DFT results

r²SCAN-D4//ωB97X-D3(BJ) run on gaseous ZrCl(NMe2)2, name: chlorobis(dimethylamido)zirconium (remark: not checked against measurements) finished: vertical ionization potential = 5.97 eV, adiabatic IP = 5.94 eV, EA_vert = 0.18 eV, EA_adiab = 0.26 eV, negative-ion vertical detachment energy = 0.33 eV
LDA + Landauer transport run on Mn at the Σ3 (111)[1-10] symmetric tilt grain boundary in bcc Mo, substituting for Mo, 2.91 solute atoms per nm² (remark: the same calculation in r2SCAN missed its lab check on pure metals' clean boundaries; what a magnetic solute adds depends strongly on the functional; the functionals differ on the solute's moment; may not be converged; its magnetic state is unsure) finished: spin-resolved specific resistance (spin up) = 1.62 fΩ m², spin-down resistance-area product = 1.62 fΩ m²
DFT-r2SCAN run on cubic Ta (space group Im-3m), in tension along [221], other stresses relaxed (remark: past the first instability in r2SCAN) finished: length of the most stretched Ta–Ta bond at 22.5% tensile strain = 3.482 Å, length of the most stretched Ta–Ta bond at 25% tensile strain = 3.552 Å, length of the most stretched Ta–Ta bond at 27.5% tensile strain = 3.625 Å, length of the most stretched Ta–Ta bond at 30% tensile strain = 3.695 Å, length of the most stretched Ta–Ta bond at 32.5% tensile strain = 3.765 Å, length of the most stretched Ta–Ta bond at 35% tensile strain = 3.837 Å
r²SCAN+rVV10 run on one Na adatom on freestanding perfect 1H-MoS2 monolayer with the in-plane lattice expanded by 2% biaxially, at the transition state for passing through finished: distance from the sheet's mid-plane = 0.00 Å, q_Bader(Na) = 0.79 e, Hirshfeld moment on Na = 0.01 μ_B, total magnetic moment = 1 μ_B, shortest Na-Mo distance = 2.34 Å, shortest Na-S distance = 2.40 Å